Simulation summary

When wurtzite AlN co-doped with Zn (12.5% of cation sites) and W (4.17% of cation sites) (fully relaxed Al₄₀Zn₆W₂N₄₈ supercell, one special quasi-random structure) is calculated with r²SCAN+rVV10, the mean Z*⊥(N), perpendicular to c is -2.54 e and the mean c-axis Born effective charge of N is -2.73 e. We ran ωB97M-V//ωB97X-D3(BJ) on the gas-phase dissociation Ru(allyl)Br(CO)2⁺ → RuBr(CO)2⁺ + allyl (remark: not checked against measurements) and found that its energy of dissociation at 0 K is 2.83 eV. We ran PBEsol + dilute-defect thermodynamics on a vacancy on the Pd sublattice (V_{Pd}) in Pd₂Al₃ (P3̄m1) (remark: the same calculation in r2SCAN missed its lab check on diffusion in compounds) and found that its apparent defect formation energy at 300 °C, stoichiometric composition is 0.97 eV, its Arrhenius formation energy at 300 °C in Al-rich material (0.2 at.% excess Al) is 0.60 eV and its Arrhenius formation energy at 300 °C in Pd-rich material (0.2 at.% excess Pd) is 1.44 eV. We ran a collision-limit estimate on PBE0-D3(BJ) on the gas-phase reaction PdCp(allyl) → PdCp + allyl (remark: not checked against measurements; a structure keeps a stray imaginary mode) and found that its maximum possible log10 k∞ at 200 °C, k∞ in s⁻¹ is -12.2, its maximum possible log10 k∞ at 300 °C, k∞ in s⁻¹ is -6.5 and its maximum possible log10 k∞ at 400 °C, k∞ in s⁻¹ is -2.6. When C on Si's site near the interface of nitrided SiO2 on the polar faces of 4H-SiC (5.8 Å into the 4H-SiC from interface 1, the Si face, (0001), of 4H-SiC against nitrided SiO2, at a site bonded to 4 C) is calculated with HSE06 (remark: one site in one model), the integrated spin density in charge state -2 is 0.00 Bohr magnetons, the C–C bond length, the shortest bond of the C atom, in charge state -2 is 1.538 Å and the q_IAO(C), charge state -2 is -0.26 e. We ran harmonic transition-state theory on optB88-vdW//rev-vdW-DF2 on the reaction Hdmap* → dmap* + H* on Ni(111) (Hdmap: 1-dimethylamino-2-propanol, dmap: 1-dimethylamino-2-propoxide) (remark: the same calculation in rev-vdW-DF2 missed its lab check on barriers) and found that its log10 kf(200 °C) in s⁻¹ is 6.7, its log10 kf(300 °C) in s⁻¹ is 7.7, its log10 kf(400 °C) in s⁻¹ is 8.3, its log10 of the reverse rate coefficient in s⁻¹ per surface site at 300 °C, for unit coverages of the reacting species is 1.1 and its log10 of the reactive sticking probability at 300 °C is -0.1. When SiH₂SiH₂ surface species on a CoSi₂(111) slab with silicon termination is calculated with rev-vdW-DF2 (remark: this method missed its lab check; a bond is so stretched that an adsorbate may be little more than its pieces; some starts fell apart, so it may be short-lived), the E_f (vs. SiH₄(g), H₂(g)) is -1.50 eV. We ran one-shot HSE06 on r²SCAN+rVV10 orbitals and geometries on an isolated slab of 4 cation layers cleaved from bulk brookite TiO₂ parallel to (210) (Miller indices referred to a 9.2 × 5.4 × 5.1 Å cell, clean surface) (remark: not checked against measurements; these methods wrongly put other TiO2 phases below rutile) and found that its relative energy with respect to the bulk rutile phase (P42/mnm) is 174.9 meV per cation and its bulk energy of the corresponding polymorph with respect to rutile (P42/mnm) is -42.7 meV per cation. We ran transition-state theory on r²SCAN+rVV10 on an adsorbed Mo monomer on a pseudomorphic Ta double layer on W(110) (remark: not checked against measurements; the added element's arrangement is assumed) and found that its jump rate per path along the easiest diffusion direction at 25 °C is 40000 s⁻¹, its jump rate per path along the easiest diffusion direction at 100 °C is 1.5e+06 s⁻¹, its jump rate per path along the easiest diffusion direction at 250 °C is 9.1e+07 s⁻¹ and its jump rate per path along the easiest diffusion direction at 400 °C is 8.9e+08 s⁻¹. When the gas-phase DEA channel Ta(NH₂)₂ + e⁻ → Ta(NH₂)⁻ + NH₂ is calculated with ωB97M-V//ωB97X-D3(BJ) (remark: not checked against measurements), the thermochemical threshold at 0 K is 4.22 eV. We ran PBEsol ΔSCF on r²SCAN geometries on an interstitial Au atom (Auᵢ) in alpha-quartz SiO₂ (charge +1, atom: Au with 2 O at 2.07 Å, part of the defect) (remark: such values missed their lab check, which had only other elements; the frozen core may make Au's shifts too large) and found that its Au 4f XPS chemical shift vs. Au on the Si site (q = -3) is 5.24 eV. When BiPdSe (P213) (r2SCAN structure) is calculated with PBEsol + Boltzmann transport with a constant relaxation time (remark: the same calculation in r2SCAN missed its lab check on Hall coefficients for a constant mean free path; the mean Hall coefficient's sign depends on the scattering that is assumed), the ordinary low-field Hall coefficient RH at 295 K (negative for electrons) is -4.19 ×10⁻¹⁰ m³/C.